Calculated properties

ZrRhPt (space group No. 194) by HSE (remark: without LO-TO splitting) -> highest zone-center phonon 190 cm-1
BaRh2Cd (space group No. 166) by HISS -> density of states within about 0.4 eV of the Fermi level 0.301 states/eV per atom